First-principles data

With PBE, we obtain for PbCd2S2Se in P3m1 a computed smallest direct gap of 1.367 eV.
With PBE, we obtain for La3TiAl2O9 in P4/mmm (+2% uniaxial strain along [110]) a magnetization M of 0.05 μ_B/atom.
Calculations on RuNi3GeSi3 in R3 with MACE-MPA-0 (machine-learned potential) yield a ΔHf of -0.44 eV/atom.
With PET-MAD-S 1.6 (machine-learned potential), we obtain for ScBN2 in P3m1 a lowest Γ-point phonon frequency excluding acoustic modes (imaginary reported as negative) of -171.4 1/cm.
Calculations on ordered Si0.5Ge0.5 in Cm (at 1 GPa) with Tersoff (force field) yield a lowest Γ-point phonon frequency excluding acoustic modes (imaginary reported as negative) of 143.0 1/cm.
Calculations on Pd5InAs in P4/mmm (+1.5% biaxial strain in the (001) plane) with PBEsol yield a DOS near EF (about ±0.2 eV) of 0.169 states/eV per atom, a strain energy of 4.971 meV/atom and an average in-plane normal stress (+ tensile, − compressive) of 3.459 GPa.
With MACE-MPA-0 (machine-learned potential), we obtain for Cd2OTe in P3m1 a mean atomic volume of 25.3 Å³ per atom.
With PBEsol, we obtain for fcc Cu (+2% uniaxial strain along [111]) a density of states at the Fermi level of 0.302 states/eV per atom, a mean magnitude of the group velocity on the Fermi surface of 10.85 10⁵ m/s, a strain energy of 3.471 meV/atom and a uniaxial stress (tension positive) of 4.597 GPa.
Calculations on Mg2SnO4 in Pbam with PBEsol yield an electron effective mass of 0.30 mₑ.
With PBE, we obtain for BaPI in Cc (+2.4% biaxial strain in the (010) plane, other dimensions held) a lowest Γ-point phonon frequency excluding acoustic modes (imaginary reported as negative) of 24.07 1/cm.
With PBE, we obtain for diamond (C) (+4.5% uniaxial strain along [001], other dimensions held) a mean nearest-neighbour distance of 1.571 Å, a smallest first-neighbour distance of carbon of 1.571 Å and a d_max from C to its first coordination shell of 1.571 Å.
Calculations on Al3As2Sb in P3m1 with PET-OMat-S (machine-learned potential) yield a mean atomic volume of 25.7 Å³ per atom.